Calculated properties

compound; symmetry; case; theory; result
Ti3VGa2N2; #156; -; DFT (r2SCAN); ΔE_f -1.2 eV/atom
NbRh2Al; #123; -; DFT (r2SCAN); calculated bandgap 0.0 eV
ScAl3N4; #156; biaxial ε_∥ = -1%, (0001) plane; DD-RSH-CAM; calculated smallest direct gap 4.991 eV
Mg2ScAu; #216; -; DFT (PBEsol); "DOS within ~0.2 eV of E_F 0.488 states/eV per atom; average v_F 3.851 10⁵ m/s; G_H 36.83 GPa; E_VRH 94.87 GPa; C11 94.67 GPa; C12 64.38 GPa"